DFT results

DFT-LDA gives WSSe [P3m1] (20% unlike-species pairs, P3m1 ordering) (remark: doubtful: it includes the strain energy of another functional's geometry) an energy relative to the P3m1 order with 13% unlike pairs of -2.062 meV/atom. HSE predicts that GaNaTe2 [P-4m2] ((001) plane strained biaxially by +0.5%) has a computed band gap of 1.12 eV. r²SCAN gives Al3Ti2W [Amm2] (ε_[001] = -2.4%, uniaxial) a longest distance from W to its first shell of neighbours of 2.866 Å and a mean transverse strain of 0.969 %. PET-OMat-S (machine-learned potential) gives CdCoFe [P6_3/mmc] an elastic constant C11 of -183.5 GPa, an elastic constant C12 of 512.8 GPa, an elastic constant C13 of 35.46 GPa, an elastic constant C33 of 295.9 GPa and an elastic constant C44 of 7.80 GPa.